Calculated properties

HISS predicts that the Co3Cu(11-20) surface (R-3m, No. 166) (6.1 Å thick film) has a calculated band gap of 0.00 eV.
PET-OMAD-S (machine-learned potential) predicts that TaNb3S8 (Immm, No. 71) has an ω_max(Γ) of the simulation cell of 438.5 cm^-1.
MACE-MPA-0+D3(BJ) (machine-learned potential) predicts that Au4In4Te3Se5 (P1, No. 1) has a ΔHf of -0.26 eV per atom.
LDA predicts that the MgBeSe2(110) surface (I-42d, No. 122) (10.0 Å thick film) (remark: doubtful: it includes the strain energy of another functional's geometry) has an E_surf of 0.61 J m⁻².
GAM gives a gold atom occupying a zinc lattice site (Au_Zn) in ZnWO4 (P2/c, No. 13) (1 out of 4) a total spin moment ms of the cell of 0.958 μ_B and a highest spin magnetic moment among all atomic sites of 0.472 μ_B.
HSE06 predicts that Ca2GeTe3 (Immm, No. 71) has a cell parameter a of 4.424 Å, a b of 6.242 Å, a unit cell dimension c of 13.34 Å, a density of 4.830 g/cm³, a mean NN distance of 3.086 Å and an average distance d_avg from Ge to the 6 nearest atoms of 3.073 Å.
SG4 gives In6AlAs5Sb2 (P1, No. 1) a calculated energy separation between the highest filled and lowest empty states of 0.000 eV.
r2SCAN predicts that Ta3NbN5 (Cm, No. 8) has a density of 11.59 g/cm³, a mean NN distance of 2.107 Å, a cell parameter a of 9.715 Å, a b of 4.275 Å, a unit cell dimension c of 6.855 Å and a lattice parameter β (conventional cell) of 134.7 degrees.
HSE06 predicts that the ScAu5(10-10) surface (P-62m, No. 189) (17.3 Å thick film) has an average DOS within approximately ±0.2 eV of the Fermi level of 0.388 states/eV per atom.
LDA gives the BeCN2(110) surface (I-42d, No. 122) (10.9 Å thick film) a calculated Eg^dir of 4.285 eV.
HSE06 predicts that the MgMnBi2S4Br2(010) surface (C2/m, No. 12) (7.8 Å thick film) (remark: not the ground state) has an E_surf of 0.35 J m⁻².
PBEsol predicts that Sr2ScBiO6 (R-3, No. 148) has an average volume per atom of 13.7 Å³ per atom.
HSE06 gives Y3PdZn3Si2 (P-62m, No. 189) an average DOS within approximately ±0.2 eV of the Fermi level of 0.301 states/eV per atom.
r2SCAN predicts that the TaNbWSi6(100) surface (Fmm2, No. 42) (9.2 Å thick film) has an electron work function of 4.05 eV.
PBEsol predicts that a neutral calcium-site vacancy (V_Ca) in CaY2HfP4 (P2/m, No. 10) (supercell size: 32 atoms, reference: pure elements) has a defect formation energy of 5.20 eV.
r2SCAN gives WPt2 (Immm) an average volume per atom of 15.2 Å³ per atom.
PBEsol predicts that Ca2MgCu3Sn4 (C222, No. 21) has a cell parameter a of 6.136 Å, a b of 6.161 Å and a unit cell dimension c of 11.45 Å.
r2SCAN predicts that a neutral lead-site vacancy (V_Pb) in K2PbHfSe4 (P2/m, No. 10) (supercell size: 32 atoms, reference: pure elements) has a defect formation energy of 2.86 eV.
PBEsol predicts that the Ca3CuN2O(110) surface (P4/mmm, No. 123) (12.3 Å thick film) has an E_surf of 0.70 J m⁻².
MACE-MPA-0 (machine-learned potential) predicts that CaCuBi (P6_3mc, No. 186) (remark: without LO-TO splitting) has a highest Γ-point phonon frequency of 187 cm^-1.
HSE06 gives a neutral hafnium self-interstitial (Hf_i) in HfZr2Pt4Sb4 (I-42m, No. 121) (supercell of 33 atoms) a calculated largest spacing between adjacent energy levels near the Fermi level of 0.944 eV and a calculated energy separation between the highest filled and lowest empty states of 0.000 eV.
EAM (force field) gives the ZrPd5Ag2(100) surface (I4/mmm, No. 139) (4.0 Å thick film) an E_surf of 1.53 J m⁻².
HSE06 predicts that the Ti2Ga3(100) surface (P4/m, No. 83) (15.5 Å thick film) has an average DOS within approximately ±0.2 eV of the Fermi level of 0.405 states/eV per atom.
vdW-DF3-opt1 gives the (100) surface of Ba4AsBr5 (Immm) (7.3 Å film) (remark: doubtful: it includes the strain energy of another functional's geometry) an E_surf of 0.55 J m⁻².
PBEsol gives La2Sc2HfZrPt4 (C222, No. 21) an average DOS within approximately ±0.4 eV of the Fermi level of 0.821 states/eV per atom, a Hill-averaged shear modulus GH of 29.21 GPa, a Young's modulus E in the Hill approximation of 80.84 GPa, an ω_max(Γ) of the simulation cell of 276.9 cm^-1, an excess enthalpy over a mechanical mixture of I-4m2 LaScHfPt2 and I-4m2 LaScZrPt2 of -0.473 meV atom⁻¹ and a Poisson's ratio (Voigt–Reuss–Hill average) of 0.384.
r2SCAN-L predicts that Sr3TiFe2O9 (P-3m1, No. 164) has an average DOS within approximately ±0.4 eV of the Fermi level of 0.199 states/eV per atom, a spin polarization P close to the Fermi level of -10.62 % and a highest spin magnetic moment among all atomic sites of 3.055 μ_B.
LDA gives a neutral yttrium-site vacancy (V_Y) in YGaGe (P3m1, No. 156) (supercell size: 24 atoms, reference: pure elements) (remark: doubtful: it includes the strain energy of another functional's geometry) a defect formation energy of 3.32 eV.
r2SCAN predicts that the Ca8Mg2Rh(001) surface (C2/m, No. 12) (6.7 Å thick film) has an E_surf of 0.53 J m⁻².
vdW-DF-cx predicts that an ultrathin sheet of 12H-CdI2 (P-3m1, No. 164) (3 layers thick) has an ionization potential of 6.41 eV.
r2SCAN+rVV10 gives the MnCoO4(110) surface (Imma, No. 74) (6.0 Å thick film) a CBM depth below vacuum of 6.35 eV.
HSE06 gives the Cu2HgGeSSe3(010) surface (Cm, No. 8) (12.1 Å thick film) a calculated Eg^dir of 1.245 eV.
HSE06 predicts that Zr2BTe (P6_3/mmc, No. 194) has an average DOS within approximately ±0.4 eV of the Fermi level of 0.362 states/eV per atom.